Task: estimate the optB88-vdW result for Mg4Ga2BiSbN8 (Pm) (remark: doubtful: it includes the strain energy of another functional's geometry).
Answer: energy of mixing from Mg2GaSbN4 and Mg2GaBiN4 in the Pmc21 structure 1.801 meV/atom